Simulation summary

Calculations on Ca₃SeC₃ in P6̄m2, hexagonal with DFT (LDA) yield a harmonic average of the effective mass of holes over crystal directions of 0.569 m0.

With DFT-r2SCAN, we obtain for Zn substituting for In (next to 2 As and 2 P) in In4AlPAs4 in I-4m2 (1 in 12) a lattice constant a of 4.189 Å, a lattice parameter c of 29.93 Å, a mean dopant–neighbour distance over the 4 closest atoms of 2.435 Å and an atomic volume change ΔΩ/Ω0 of -1.666 %.